DFT results

Q: What does HSE06+D3(BJ) give for a sheet of SbSeCl (P2_1/m) (2-layer stack)?
A: The E_vac − E_VBM is 6.47 eV.